Calculated properties

r2SCAN run on YBi3Ru4O14 in R-3m finished: magnetization = 0.013 T, electron spin polarisation at ε_F = -19 %
r2SCAN run on Ra2AmSnO6 in Fm-3m finished: magnetization = 0.37 T
r2SCAN run on Zr3Mn2Au in #123 finished: magnetization = 0.48 T, electron spin polarisation at ε_F = -4 %
r2SCAN run on LaZrCu2 in #123 finished: magnetization = 0.12 T, electron spin polarisation at ε_F = 34 %
r2SCAN run on Gd2PtAl6Si4 in #166 finished: magnetization = 0.65 T, electron spin polarisation at ε_F = 9 %
r2SCAN run on ordered MnAs0.5P0.5 in #51 finished: magnetization = 1.27 T, electron spin polarisation at ε_F = 12 %
r2SCAN run on hexagonal BaVSe3 finished: magnetization = 0.093 T, electron spin polarisation at ε_F = 89 %
r2SCAN run on LaScAl in #129 finished: magnetization = 0.13 T, electron spin polarisation at ε_F = 18 %
r2SCAN run on Sc4Ir3Ga in #123 finished: magnetization = 0.015 T, electron spin polarisation at ε_F = 22 %
r2SCAN run on URu6P4 in #187 finished: magnetization = 0.14 T, electron spin polarisation at ε_F = 35 %
r2SCAN+U+rVV10 run on CH2CoO3 in #148 finished: magnetization = 0.16 T
r2SCAN run on Ba6Ag2Zn in #71 finished: magnetization = 0.004 T, electron spin polarisation at ε_F = -27 %
r2SCAN run on ScFeCo2 in #166 finished: magnetization = 1.04 T, electron spin polarisation at ε_F = -55 %
r2SCAN run on WNi12Al3 in #123 finished: magnetization = 0.072 T, electron spin polarisation at ε_F = -53 %
r2SCAN+U+rVV10 run on K2MnCl5 in #107 finished: magnetization = 0.21 T
r2SCAN+U+rVV10 run on Mn5SnO12 in #12 finished: magnetization = 0.90 T
r2SCAN+U run on TlMgPuCl6 in #163 finished: magnetization = 0.21 T
r2SCAN+U run on CrP4O12 in #4 finished: magnetization = 0.095 T
r2SCAN+rVV10 run on Ag4Br2Cl2F in #12 finished: magnetization = 0.056 T, electron spin polarisation at ε_F = -51 %
r2SCAN run on Ag2PbAlF8 in #2 finished: magnetization = 0.068 T
r2SCAN run on Na2NiIO6 in #12 finished: magnetization = 0.32 T, electron spin polarisation at ε_F = -100 %
r2SCAN run on HfMnNiAl5 in #107 finished: magnetization = 0.31 T, electron spin polarisation at ε_F = -62 %
r2SCAN run on FrAmF6 in R-3 finished: magnetization = 0.29 T
r2SCAN run on U4As3N4 in #38 finished: magnetization = 0.35 T, electron spin polarisation at ε_F = 85 %